[PBEsol against the same mixture relaxed again] tetragonal Sc₁₆Ge₁₁Te (space group #81), compare: mixture: energy in PBEsol above the mixture of its competing phases = 21 meV per atom